Relaxed structures from a DFT study of these cases:
- a Se vacancy with added 2 F near the interface of amorphous Al2O3 on monolayer WSe2
- a Se vacancy near the interface of amorphous Al2O3 on monolayer WSe2

They can include metastable forms and reference structures, such as a clean host or a free molecule. Learned potentials proposed many of the starting structures, and made any amorphous part.

A periodic cell (Al64F2H8O100Se31W16, charge -2, net moment 2 μB), relaxed in HSE06+D3(BJ):
221
Lattice="13.1978 0 0 0 11.4296 0 0 0 19.3007" pbc="T T T"
Se 7.756 1.401 1.347
Se 9.466 9.896 1.342
Se 4.489 1.381 1.418
Se 6.146 4.229 1.437
Se 9.39 4.268 1.413
Se 12.796 4.251 1.423
Se 1.227 7.086 1.444
Se 4.513 7.064 1.42
Se 7.799 7.077 1.395
Se 11.128 7.097 1.441
Se 2.868 9.94 1.43
Se 6.16 9.935 1.396
Se 12.794 9.969 1.43
Se 1.233 1.333 1.478
Se 11.1 1.354 1.537
Se 2.85 4.215 1.453
W 6.153 0.433 3.035
W 9.351 0.361 2.96
W 11.08 3.369 2.997
W 7.833 8.98 3.036
W 2.892 0.409 3.101
W 12.805 0.389 3.142
W 1.212 3.252 3.119
W 4.506 3.271 3.093
W 7.804 3.267 3.077
W 2.878 6.126 3.094
W 6.166 6.139 3.079
W 9.437 6.148 3.062
W 12.775 6.125 3.09
W 1.224 8.988 3.09
W 4.523 8.974 3.06
W 11.126 9.017 3.069
F 11.574 1.106 4.521
Se 7.826 1.343 4.691
Se 4.549 1.361 4.74
Se 6.168 4.228 4.734
Se 9.461 4.23 4.705
Se 12.709 4.179 4.737
Se 1.22 7.076 4.731
Se 4.533 7.086 4.734
Se 7.816 7.108 4.727
Se 11.102 7.097 4.715
Se 2.896 9.922 4.734
Se 6.183 9.952 4.673
Se 9.475 9.991 4.689
Se 1.256 1.35 4.773
Se 2.865 4.22 4.759
Se 12.77 9.911 4.756
F 10.073 2.027 6.254
H 1.206 7.428 7.04
H 1.544 10.974 7.055
H 9.319 6.146 7.505
H 7.23 8.681 7.555
Al 10.596 1.506 7.729
O 12.167 0.616 7.839
O 6.618 9.38 7.819
O 9.238 9.797 7.764
O 1.297 10.492 7.846
O 1.31 2.275 8.049
O 9.27 5.331 8.003
O 1.114 7.458 8.008
O 4.019 7.365 8.139
O 6.652 5.898 8.191
O 11.961 8.864 8.232
O 6.88 3.222 8.338
O 11.434 3 8.421
O 11.893 5.806 8.396
O 6.652 0.526 8.515
O 9.137 0.916 8.475
O 4.173 1.795 8.458
Al 5.098 8.796 8.541
Al 7.984 10.763 8.456
Al 12.928 2.07 8.611
O 4.17 4.592 8.605
Al 12.762 10.476 8.625
Al 12.624 7.286 8.716
O 4.104 10.241 8.656
Al 5.204 3.196 8.771
Al 7.761 4.758 8.843
Al 10.706 4.625 8.895
Al 5.17 6.171 8.937
Al 5.007 0.313 9.04
Al 10.393 9.428 8.955
Al 7.957 2.028 9.106
Al 2.518 7.219 9.053
Al 2.522 1.918 9.166
Al 2.281 10.203 9.367
O 9.111 3.514 9.516
O 5.727 7.85 9.848
O 11.355 10.716 9.826
O 2.1 5.761 9.915
O 9.822 8.18 10.022
O 0.603 9.91 10.003
O 2.543 0.378 10.082
O 2.755 8.57 10.203
O 8.189 10.346 10.221
O 13.009 1.625 10.34
Al 3.388 4.534 10.259
O 2.345 3.075 10.53
O 13.017 7.286 10.499
O 5.167 3.216 10.582
O 7.439 4.855 10.699
O 10.474 5.33 10.692
O 4.741 5.754 10.7
O 4.967 0.488 10.783
O 7.619 1.648 10.778
Al 11.796 0.484 11.143
Al 9.058 4.227 11.236
Al 0.776 5.863 11.159
Al 8.468 8.825 11.169
O 13.084 4.301 11.304
Al 10.631 7.149 11.34
Al 13.011 9.153 11.408
Al 8.421 0.158 11.509
Al 5.611 7.511 11.529
Al 6.003 1.673 11.616
Al 0.749 2.649 11.597
Al 5.867 4.584 11.618
Al 3.381 0.483 11.704
O 10.119 0.74 11.743
O 8.974 7.293 12.004
Al 2.857 8.569 11.99
O 6.789 8.739 12.047
O 11.388 8.703 12.007
O 10.272 3.296 12.181
Al 11.542 4.551 12.21
O 12.626 10.754 12.248
O 3.466 10.232 12.431
O 1.818 6.036 12.511
O 1.18 8.717 12.542
O 6.916 0.259 12.622
O 1.749 0.892 12.596
O 4.221 7.654 12.636
O 8.917 9.918 12.594
O 6.448 3.143 12.705
O 6.282 6.202 12.663
O 11.524 6.288 12.704
O 4.177 1.745 12.845
O 12.427 1.735 12.754
O 1.644 3.32 13.12
O 4.355 4.62 13.062
O 8.581 4.947 13.155
Al 7.956 6.589 13.159
Al 10.62 9.794 13.233
Al 10.484 1.763 13.256
Al 0.197 0.374 13.505
Al 7.253 9.5 13.618
Al 2.457 4.969 13.737
O 8.585 2.044 13.818
Al 4.835 6.317 13.811
Al 2.606 1.829 13.938
Al 7.81 3.614 13.938
O 12.046 4.124 13.866
Al 5.058 3.073 13.956
O 10.703 11.326 14.127
Al 7.374 0.843 14.199
Al 3.805 10.239 14.159
Al 11.638 6.933 14.321
Al 1.03 8.835 14.279
Al 0.316 3.395 14.407
O 7.751 7.862 14.377
O 10.765 8.509 14.518
O 5.43 9.811 14.639
O 0.362 10.41 14.735
O 3.402 6.059 14.841
O 7.78 10.703 14.844
O 3.2 0.317 14.894
O 0.835 1.729 14.912
O 6.402 4.153 14.898
O 2.728 8.966 14.852
O 6.002 1.653 14.97
O 10.825 2.164 15.027
O 3.53 3.057 14.991
O 0.049 7.528 14.957
O 1.247 4.765 15.063
Al 11.052 3.911 15.354
O 10.932 5.797 15.49
O 5.688 6.801 15.461
Al 10.511 0.503 15.791
O 9.236 4.034 15.914
Al 7.413 7.486 16.111
Al 10.414 8.79 16.248
O 12.655 3.467 16.258
Al 4.246 6.284 16.347
O 8.804 1.047 16.424
Al 5.633 10.007 16.406
O 12.127 0.386 16.581
Al 6.472 4.551 16.591
O 9.246 7.558 16.613
O 9.786 10.338 16.626
Al 0.073 10.438 16.563
Al 8.094 10.761 16.59
Al 3.084 0.375 16.661
Al 5.943 1.616 16.737
Al 0.175 1.718 16.687
Al 3.478 3.336 16.744
Al 0.737 4.67 16.731
Al 9.502 5.787 16.687
Al 2.891 8.823 16.663
Al 0.055 7.677 16.783
O 7.028 9.064 16.845
O 7.615 5.83 16.896
O 12.025 8.934 16.949
Al 8.818 2.673 17.009
O 4.695 4.655 17.011
O 1.212 9.032 17.018
O 3.936 10.24 16.968
O 6.452 0.002 17.115
O 1.387 0.35 17.103
O 4.191 1.728 17.182
O 7.011 2.959 17.277
O 1.878 3.479 17.357
O 3.589 7.458 17.352
O 0.236 6.135 17.466
O 10.4 5.328 18.119
O 10.123 2.72 18.154
H 11.295 5.675 18.17
H 10.322 3.671 18.328
O 12.698 2.065 18.403
H 11.704 2.214 18.355
H 13.065 2.789 18.929
